Simulation summary

DFT-r2SCAN predicts that Ti2TcO6 [Pm] has a calculated band gap of 0.96 eV.

DFT-r2SCAN gives Mn3BeB16 [P2/m] a calculated band gap of 0.00 eV.

DFT-r2SCAN predicts that CaSn8 [P-3m1] has a calculated band gap of 0.00 eV.

r2SCAN+rVV10 predicts that Sc8Zr3S13 [P-1] has a calculated band gap of 0.00 eV.

DFT-r2SCAN gives K2Ba3Fe8Co2As10 [C2/m] a calculated band gap of 0.00 eV.

r2SCAN+rVV10 gives B24C3O2 [Cm] a calculated band gap of 2.92 eV.

DFT-r2SCAN predicts that Sc2RhSb [Cmcm] has a calculated band gap of 0.00 eV.

DFT-r2SCAN gives BaAu2SnS4 [Pban] a calculated band gap of 1.91 eV.

r2SCAN+rVV10 gives Ru3As2 [C2/m] a calculated band gap of 0.00 eV.

DFT-HSE06 gives Rb2AuBi [Cmcm] a calculated band gap of 1.49 eV.

DFT-HSE06 gives CrN [P63/mmc] a calculated band gap of 2.46 eV.

r2SCAN+rVV10 predicts that Bi4O2(SO4)S3 [P-1] has a calculated band gap of 1.25 eV.

DFT-r2SCAN gives Ti3MnFe4Co4AlSi3 [R3m] a calculated band gap of 0.00 eV.

DFT-PBEsol predicts that V3Zn3C [Fd-3m] has a calculated band gap of 0.00 eV.

DFT-r2SCAN predicts that double perovskite Sr2YbRuO6 has a calculated band gap of 0.74 eV.

DFT-r2SCAN predicts that GdCo3B2 [P6/mmm] has a calculated band gap of 0.00 eV.

DFT-r2SCAN gives TiTaMn6 [Fm-3m] a calculated band gap of 0.00 eV.

DFT-HSE06 gives CaFe3O4 [I-42m] a calculated band gap of 2.16 eV.

DFT-r2SCAN gives LiY2VN4 [C2] (no spin) a calculated band gap of 1.36 eV.

HSE06+D3 gives CHPNF5 [Pnma] a calculated band gap of 9.08 eV.

DFT-HSE06 gives CaY2O4 [Fd-3m] a calculated band gap of 5.80 eV.

DFT-HSE06 predicts that lithium metathiogermanate (Li2GeS3) [Cmc21] has a calculated band gap of 3.51 eV.

r2SCAN+U+rVV10 predicts that sodium cobalt diphosphate (Na2CoP2O7) [P-421m] has a calculated band gap of 4.19 eV.

DFT-HSE06 predicts that TlAg2IO6 [R-3] has a calculated band gap of 0.30 eV.